DFT results

Within RPA@r2SCAN, cubic AsCaNa (space group F-43m) is found to have a formation enthalpy of -1.00 eV atom⁻¹.
Within SevenNet-l3i5 (machine-learned potential), orthorhombic ordered Mg0.25Zn0.75Te0.75Se0.25 (space group Amm2) is found to have a formation enthalpy of -0.60 eV atom⁻¹.
monoclinic Ag3BiCd2O6 (space group C2/m) (-1% (010) biaxial strain) was studied in r2SCAN, where its volume per atom equals 15.6 Å³/atom.
Within LDA, GaAlSTeSe (space group P1) is found to have an electron band mass of 0.37 m0.